* hydroxylated (-111) surface of monoclinic HfO2 (2.3 terminal OH/nm², 2.3 bridging OH/nm², 2.3 H2O/nm²), surface O atom (bonded to Hf, and to Si of the adsorbate; accepting an H bond from O; 0.3 Å below the adsorbate-free surface's top heavy atom) beside the adsorbed product of the step O-H* + SiH(NMe2)3 → O-SiH(NMe2)2* + HNMe2, coverage = 0.76/nm2: PBEsol ΔSCF on r2SCAN+rVV10 geometries (remark: its lab check passed, but had no case like this; the product may have lower forms) binding energy Eb of the oxygen 1s level with respect to the vacuum level of the surface without adsorbates (calibrated to one measured line) 535.55 eV, oxygen 1s core-electron binding energy shift (ΔCEBE) from the same level in the substrate 0.66 eV
* α-cristobalite SiO2(101) surface with 4.9 single silanol groups per nm², O atom (bonded to C and Al; accepting an H bond from O; one of 2 alike) of intact adsorbed Al(OEt)3, coverage = 0.61/nm2: r2SCAN ΔSCF on r2SCAN+rVV10 geometries (remark: its lab check passed, but had no case like this) binding energy Eb of the oxygen 1s level with respect to the vacuum level of the surface without adsorbates (calibrated to one measured line) 536.78 eV, oxygen 1s core-electron binding energy shift (ΔCEBE) from the same level in the substrate -1.19 eV, initial-state component of the O 1s binding energy shift with respect to the substrate line -1.07 eV, O 1s XPS shift due to final-state effects, measured from the substrate's own peak -0.12 eV
* OH-terminated amorphous Al2O3 (7.2 OH nm⁻²), O atom (bonded to C and Hf, and to Al of the surface) of intact adsorbed Hf(MeCp)2Me(OMe), coverage = 0.45/nm2: HSE06 ΔSCF on r2SCAN+rVV10 geometries (remark: its lab check passed, but had no case like this; one small patch, and a learned potential made the glass; the surface is metastable, as it has a lower form; a bond of the surface opens) binding energy Eb of the oxygen 1s level with respect to the vacuum level of the surface without adsorbates (calibrated to one measured line) 536.70 eV, oxygen 1s core-electron binding energy shift (ΔCEBE) from the same level in the substrate 0.71 eV
* hydroxylated anatase TiO2(001), with 4.7 terminal OH per nm², surface O atom (bonded to Ti, and to Ti of the adsorbate; 0.4 Å above the adsorbate-free surface's top heavy atom) beside the adsorbed product of the step O-Ti(C5Me5)(OMe)2* + H2O → O-Ti(C5Me5)(OH)(OMe)* + MeOH (earlier: Ti(C5Me5)(OMe)3 binds at O-H and loses OMe as MeOH), coverage 0.78 per nm²: r2SCAN ΔSCF on r2SCAN+rVV10 geometries (remark: its lab check passed, but had no case like this; the real surface's full reconstruction is left out; the product may have lower forms) binding energy Eb of the oxygen 1s level with respect to the vacuum level of the surface without adsorbates (calibrated to one measured line) 535.43 eV, oxygen 1s core-electron binding energy shift (ΔCEBE) from the same level in the substrate -0.22 eV, initial-state component of the O 1s binding energy shift with respect to the substrate line -0.37 eV, O 1s XPS shift due to final-state effects, measured from the substrate's own peak 0.15 eV
* hydroxylated monoclinic ZrO2(-111), with 4.5 bridging OH per nm², O atom (bonded to C, and to Zr of the surface) of intact adsorbed RuCpEt(CO)2, coverage 0.75 per nm²: PBEsol ΔSCF on r2SCAN+rVV10 geometries (remark: its lab check passed, but had no case like this) binding energy Eb of the oxygen 1s level with respect to the vacuum level of the surface without adsorbates (calibrated to one measured line) 538.52 eV, oxygen 1s core-electron binding energy shift (ΔCEBE) from the same level in the substrate 3.69 eV
* bare (010) face of beta-Ga2O3, surface O atom (bonded to 2 Ga, and to Al of the adsorbate; level with the adsorbate-free surface's top heavy atom) beside reacted AlMe3 (split into C2H6Al (on Ga and O) and CH3 (on Ga)), coverage = 0.73/nm2: r2SCAN ΔSCF on r2SCAN+rVV10 geometries (remark: its lab check passed, but had no case like this; the surface is metastable, as it has a lower form; other products may be lower) binding energy Eb of the oxygen 1s level with respect to the vacuum level of the surface without adsorbates (calibrated to one measured line) 536.83 eV, oxygen 1s core-electron binding energy shift (ΔCEBE) from the same level in the substrate 0.49 eV, initial-state component of the O 1s binding energy shift with respect to the substrate line 0.30 eV, O 1s XPS shift due to final-state effects, measured from the substrate's own peak 0.19 eV
* hydroxylated wurtzite ZnO(0001) with a bridging OH density of 5.6 × 10¹⁴ cm⁻², surface O atom (bonded to H and Zn, and to Si of the adsorbate; donating an H bond to O; 0.6 Å above the adsorbate-free surface's top heavy atom) beside intact adsorbed SiHCl3, coverage = 0.92/nm2: HSE06 ΔSCF on r2SCAN+rVV10 geometries (remark: its lab check passed, but had no case like this; the slab has an unscreened polarization field; the slab's own field lowers the top's lines by roughly 0.2 eV against the substrate's; at best metastable, as a reacted form is lower; a bond of the surface opens) binding energy Eb of the oxygen 1s level with respect to the vacuum level of the surface without adsorbates (calibrated to one measured line) 535.12 eV, oxygen 1s core-electron binding energy shift (ΔCEBE) from the same level in the substrate 2.00 eV